First-principles data

Ni3Pd2Au(001) [P-1, triclinic]; RPBE; non-dissociative CO adsorption energy with the RPBE functional: -1.27 eV
SrCo2O4(111) [Pnma, orthorhombic], spin-paired calculation; r2SCAN meta-GGA; surface energy per unit area: 1.61 J/m^2
MoB2O6 [P2/c, monoclinic]; r2SCAN meta-GGA; magnetic moment per atom: 0.00 Bohr magnetons per atom
MnSn [Pnma]; r2SCAN meta-GGA; heat of formation: 0.03 eV per atom